Ba3Ag3InTe6 (space group Cmc21); r2SCAN+rVV10; Ag 4d orbital occupancy per atom: 9.9; barycentre of the filled part of the Ag 4d band referenced to the valence band edge E_v: -4.27 eV; Ba 5p orbital occupancy per atom: 6.0; barycentre of the filled part of the Ba 5p band referenced to the valence band edge E_v: -13.29 eV; In 5s orbital occupancy per atom: 1.1; barycentre of the filled part of the In 5s band referenced to the valence band edge E_v: -6.05 eV